Computed values

Within r²SCAN, interstitial Ti in monoclinic HfO2 [P21/c] (net spin 1 μB at charge +3 and 0 μB at charge +2) (remark: the spin is unsure; the host also self-traps holes; such values missed their lab check) is found to have an emission bandwidth at 0 K for hole capture by a center of charge +2 of 0.44 eV.